1. beta-MoSi2, -1.5% axial strain in the [11-20] direction: r2SCAN lowest photon energy hν with α ≥ 10 μm⁻¹ 1.362 eV, reflectance at 589 nm 55.30 %, optical constant n at 589 nm 5.587, Im(ñ) at 589 nm 2.570, optical constant n at 193 nm 2.537, Im(ñ) at 193 nm 3.649; vs measured: unstrained MoSi2 (C11b, I4/mmm): refractive index 4.778 (single crystal, at 1239.8 nm, in the basal plane, ellipsometry)
2. TlCs3F6 in I4/mmm, no. 139: HLE17 lowest photon energy hν with α ≥ 10 μm⁻¹ 5.230 eV, reflectance at 589 nm 3.703 %, optical constant n at 589 nm 1.477, Im(ñ) at 589 nm 0.000, optical constant n at 193 nm 1.627, Im(ñ) at 193 nm 0.407
3. ZrPbIn2O6 in R3, no. 146: r2SCAN0 lowest photon energy hν with α ≥ 10 μm⁻¹ 5.170 eV, reflectance at 589 nm 12.25 %, optical constant n at 589 nm 2.077, Im(ñ) at 589 nm 0.000, optical constant n at 193 nm 2.773, Im(ñ) at 193 nm 0.571
4. Sc4In3N7 in I4/mmm, at 12 GPa: SOGGA11-X lowest photon energy hν with α ≥ 10 μm⁻¹ 4.524 eV, reflectance at 589 nm 18.46 %, optical constant n at 589 nm 2.507, Im(ñ) at 589 nm 0.000, optical constant n at 193 nm 3.463, Im(ñ) at 193 nm 1.101
5. WV2O8 in P1, no. 1: r2SCAN lowest photon energy hν with α ≥ 10 μm⁻¹ 3.219 eV, reflectance at 589 nm 20.98 %, optical constant n at 589 nm 2.691, Im(ñ) at 589 nm 0.003, optical constant n at 193 nm 1.753, Im(ñ) at 193 nm 1.450
6. Tl3TeO3F3 in R3, no. 146: r2SCAN lowest photon energy hν with α ≥ 10 μm⁻¹ 3.366 eV, reflectance at 589 nm 12.67 %, optical constant n at 589 nm 2.106, Im(ñ) at 589 nm 0.000, optical constant n at 193 nm 2.021, Im(ñ) at 193 nm 0.994
7. LaSeH in P-6m2, no. 187: HSE06 lowest photon energy hν with α ≥ 10 μm⁻¹ 3.792 eV, reflectance at 589 nm 21.72 %, optical constant n at 589 nm 2.746, Im(ñ) at 589 nm 0.000, optical constant n at 193 nm 2.567, Im(ñ) at 193 nm 2.311
8. Kr in Fm-3m: BEEF-vdW lowest photon energy hν with α ≥ 10 μm⁻¹ 7.700 eV, reflectance at 589 nm 3.177 %, optical constant n at 589 nm 1.434, Im(ñ) at 589 nm 0.000, optical constant n at 193 nm 1.588, Im(ñ) at 193 nm 0.000; vs measured: Kr (solid, Fm-3m): refractive index 1.367 (at 589 nm, 67 K)